crystal; symmetry; method; result; experiment
cesium lanthanum oxide (CsLaO2); P6_3/mmc, No. 194; DFT-r2SCAN; "Debye sound velocity 2.46 km/s; max. P-wave velocity VP over all directions 5.03 km/s; minimum sound velocity over all directions 1.64 km/s; polycrystalline acoustic impedance 25.8 MRayl; minimum lattice thermal conductivity at 300 K (Cahill model) 0.61 W/(m·K)"; -
delafossite silver chromite; R-3m, No. 166; r²SCAN+U+rVV10; "electron DOS mass 1.10 m₀; minimum energy separation to the next conduction band for states near the CBM 0.63 eV; m*e along the lightest axis 0.41 m₀; maximum directional electron effective mass 1.95 m₀; energy of the next band above the CBM at the same k-point, relative to the CBM 1.06 eV; hole DOS mass 2.65 m₀"; -
BeB2P3; Imm2; DFT-r2SCAN; magnetic moment per atom 0.0 Bohr magnetons per atom; -
Li-Pd-Ga compound LiPdGa; F-43m, No. 216; DFT-r2SCAN; magnetic moment per atom 0.0 Bohr magnetons per atom; -
AlCl2GaI2; Fmm2, No. 42; DFT-r2SCAN; E_form -1.1 eV/atom; -
FrLaO2; I-42d; DFT-r2SCAN; E_form -2.7 eV/atom; -
Ti-Nb-Mo-Hg compound TiNb2MoHg; I4mm, No. 107; r²SCAN+rVV10; "calculated density 10.04 g/cm³; energy relative to competing phases 102 meV/atom; atomization energy per atom 5.06 eV/atom; total DOS at the Fermi energy 1.10 per eV per atom"; -
chalcopyrite-type N2NaP; -; DFT-r2SCAN; E_form -0.8 eV/atom; -
AlB2 (aluminum diboride); P6/mmm, No. 191; phonons alone in r²SCAN, at 300 K; mean free path of conduction electrons at 300 K with the r2SCAN meta-GGA 27.3 nm; -
Li2MgF4; Cmmm; DFT-r2SCAN; E_form -3.4 eV/atom; -
NbP2 (niobium diphosphide); C2/m, No. 12; PET-OMAD, quasi-harmonic to first order (on a structure that the potential relaxed and DFT didn't); "average linear thermal expansion coefficient at 300 K (machine-learning potential) 5.1 ppm/K; MLIP-predicted mean CLTE, 300 K to 1000 K 5.8 ppm/K; mean Grüneisen constant at 300 K using a machine-learned force field 0.95"; -
CaHf3S6; C2/m; DFT-PBEsol; V/N 22 Å³ per atom; -
aluminum thorium tantalum oxide (AlTh2TaO8); P2, No. 3; DFT-r2SCAN; theoretical Kane energy parameter of the lowest vertical band-to-band transition 0.10 eV; -
Li2CuAl; F-43m; r²SCAN+rVV10; theoretical Eg 0.0 eV; -
ZnTe (zinc telluride); F-43m, No. 216; DFT-r2SCAN; clamped-ion permittivity ε∞ computed with the r2SCAN functional 7.83; electronic permittivity 7.3 (optical dielectric constant)
B2CsNbO6; Cm, No. 8; DD-r²SCANH with spin-orbit coupling; offset of the lowest direct gap above the band gap computed with DD-r²SCANH 0.51 eV; -